Computed values

r²SCAN predicts that Tl2Au2Se3S (Amm2) (under uniaxial strain of +2.4% in the [010] direction) has a density of states within about 0.2 eV of the Fermi energy of 0.041 states/eV per atom, an energy relative to the unstrained structure of 1.262 meV per atom and a uniaxial stress (tension positive) of 0.623 GPa.